According to LAK on r2SCAN geometries, an In atom (bonded to 6 O; to 5 O without the defect; 3.51 Å from the defect) at interstitial H (charge -1; as a hydroxyl; nearest metals Zn at 2.2 Å, Zn at 2.3 Å, In at 2.5 Å, In at 2.6 Å and In at 2.7 Å) in amorphous InGaZnO4 (cooled at 270 K/ps) (remark: such values missed their lab check, which had only other elements; a learned potential made the glass; metals trap two of the electrons, and in HSE06 such forms are almost never as stable as charge +1; includes a lasting rearrangement of the glass) has a ¹¹⁵In quadrupolar coupling constant C_Q of 159 MHz. At the HSE06 on r2SCAN geometries level, an In atom (bonded to 5 O; 3.44 Å from the defect) at interstitial H (charge -1; as H on metal; nearest metals In at 1.7 Å, Zn at 2.3 Å, Ga at 3.0 Å, In at 3.4 Å and In at 3.4 Å) in amorphous oxide with a metal composition of In:Ga:Zn = 2:1:1 (remark: such values missed their lab check, which had only other elements; a learned potential made the glass; usually not the lowest form at this charge) shows a ¹¹⁵In quadrupolar coupling constant C_Q of 192 MHz. According to HSE06 on r2SCAN geometries, an In atom (with a share of the trapped electrons; neighbours O at 2.14, 2.19, 2.31 and 2.36 Å; nearest metal In at 2.84 Å; 1.7 Å from the defect) at an O vacancy (charge 0; the missing O was bonded to 2 In and 1 Ga; nearest metals In at 1.7 Å, In at 1.7 Å, Ga at 2.6 Å, Ga at 3.1 Å and Ga at 3.3 Å) in amorphous InGaO_x (In/Ga = 2/1) (remark: such values missed their lab check, which had only other elements; a learned potential made the glass; it may ionize in a larger cell) has a ¹¹⁵In quadrupolar coupling constant C_Q of -321 MHz and a η_Q of 0.27. According to LAK on r2SCAN geometries, an In atom (bonded to 6 O at 2.08 to 2.27 Å) in amorphous In2O3 (melt-quench model no. 2, without defects) (remark: such values missed their lab check, which had only other elements; a learned potential made the glass) has a ¹¹⁵In quadrupolar coupling constant C_Q of 200 MHz. At the HSE06 on r2SCAN geometries level, an In atom (bonded to 6 O at 2.09 to 2.37 Å) in amorphous InZnO_x (In/Zn = 5/1) (melt-quench model no. 2, without defects) (remark: such values missed their lab check, which had only other elements; a learned potential made the glass) shows a ¹¹⁵In quadrupolar coupling constant C_Q of -240 MHz. According to r²SCAN, an In atom (bonded to 6 O; 2.77 Å from the defect) (the higher in coupling of 2 such) at interstitial H (charge -1; as a hydroxyl; nearest metals Zn at 2.4 Å, Zn at 2.6 Å, Ga at 2.7 Å, In at 2.8 Å and In at 2.8 Å) in amorphous oxide with a metal composition of In:Ga:Zn = 4:2:3 (remark: such values missed their lab check, which had only other elements; a learned potential made the glass; metals trap two of the electrons, and in HSE06 such forms are almost never as stable as charge +1) has a ¹¹⁵In quadrupolar coupling constant C_Q of 125 MHz and a η_Q of 0.77. According to LAK on r2SCAN geometries, an In atom (bonded to 6 O at 2.07 to 2.26 Å) in amorphous oxide with a metal composition of In:Ga:Zn = 5:1:3 (melt-quench model no. 2, without defects) (remark: such values missed their lab check, which had only other elements; a learned potential made the glass) has a ¹¹⁵In quadrupolar coupling constant C_Q of -209 MHz. According to r²SCAN, an In atom (bonded to 5 O and 2 H; to 6 O without the defect; 2.17 Å from the defect) at an O vacancy holding two H (charge 0; as two H on metals; the missing O was bonded to 3 In and 1 Ga; nearest metals In at 2.2 Å, In at 2.2 Å, In at 2.2 Å, Ga at 2.3 Å and In at 3.1 Å) in amorphous oxide with a metal composition of In:Ga:Zn = 4:1:1 (remark: such values missed their lab check, which had only other elements; a learned potential made the glass) has a ¹¹⁵In quadrupolar coupling constant C_Q of 129 MHz and a η_Q of 0.57. At the r²SCAN level, an In atom (bonded to 6 O; to 5 O without the defect; 3.72 Å from the defect) at interstitial H (charge -1; as H on metal; nearest metals In at 1.7 Å, Ga at 2.5 Å, Ga at 2.6 Å, Ga at 3.3 Å and Ga at 3.3 Å) in amorphous oxide with a metal composition of In:Ga:Zn = 2:2:1 (remark: such values missed their lab check, which had only other elements; a learned potential made the glass; the structure isn't a minimum in HSE06; usually not the lowest form at this charge) shows a ¹¹⁵In quadrupolar coupling constant C_Q of 118 MHz and a η_Q of 0.81. At the LAK on r2SCAN geometries level, an In atom (bonded to 6 O; 2.55 Å from the defect) at an O vacancy holding two H (charge +2; as one H on metal and a hydroxyl; the missing O was bonded to 3 In; nearest metals In at 1.8 Å, In at 2.5 Å, In at 2.7 Å, Zn at 3.3 Å and In at 3.5 Å) in amorphous In-Ga-Zn oxide (In:Ga:Zn = 3:1:1) (remark: such values missed their lab check, which had only other elements; a learned potential made the glass) shows a ¹¹⁵In quadrupolar coupling constant C_Q of 97 MHz. At the LAK on r2SCAN geometries level, an In atom (neighbours O at 2.03, 2.17, 2.26 and 2.32 Å; H at 1.76 Å; nearest metal Zn at 3.38 Å; 1.76 Å from the defect) at an O vacancy holding one H (charge -1; as H on metal; the missing O was bonded to 2 In, 1 Ga and 1 Zn; nearest metals In at 2.0 Å, Zn at 2.0 Å, Ga at 2.5 Å, In at 2.6 Å and Zn at 3.1 Å) in amorphous oxide with a metal composition of In:Ga:Zn = 1:3:6 (remark: such values missed their lab check, which had only other elements; a learned potential made the glass; the structure isn't a minimum in HSE06; metals trap two of the electrons, and in HSE06 such forms are almost never as stable as charge +1; includes a lasting rearrangement of the glass) shows a ¹¹⁵In quadrupolar coupling constant C_Q of -412 MHz and a η_Q of 0.36. According to r2SCAN with semicore states, an In atom (bonded to 5 O at 2.08 to 2.27 Å) in amorphous oxide with a metal composition of In:Ga:Zn = 10:1:1 (melt-quench model no. 2, without defects) (remark: such values missed their lab check, which had only other elements; a learned potential made the glass) has a ¹¹⁵In quadrupolar coupling constant C_Q of 122 MHz. At the LAK on r2SCAN geometries level, an In atom (bonded to 6 O at 2.10 to 2.40 Å) in amorphous InGaO_x (In/Ga = 1/1) (melt-quench model no. 4, without defects) (remark: such values missed their lab check, which had only other elements; a learned potential made the glass) shows a ¹¹⁵In quadrupolar coupling constant C_Q of 159 MHz. At the HSE06 on r2SCAN geometries level, an In atom (bonded to 6 O at 2.08 to 2.37 Å) in amorphous oxide with a metal composition of In:Ga:Zn = 3:1:2 (melt-quench model no. 2, without defects) (remark: such values missed their lab check, which had only other elements; a learned potential made the glass) shows a ¹¹⁵In quadrupolar coupling constant C_Q of 185 MHz.